First-principles data

formula & system & functional & result \\
\hline
aqueous [Zr(OH)$_5$(H$_2$O)]⁻ ion & distorted octahedral, S = 0 & ωB97M-V/SMD//B3LYP-D4 with no outer waters & smallest WBI between Zr and coordinated OH⁻ 0.64; largest Wiberg index between zirconium and any coordinated OH⁻ 0.76; Zr–O(H2O) WBI 0.23 \\
[Zr(OH)$_6$]²⁻ dianion in the aqueous phase & singlet state, octahedral geometry & ωB97M-V/SMD//B3LYP-D4 with no outer waters & smallest WBI between Zr and coordinated OH⁻ 0.60; largest Wiberg index between zirconium and any coordinated OH⁻ 0.64 \\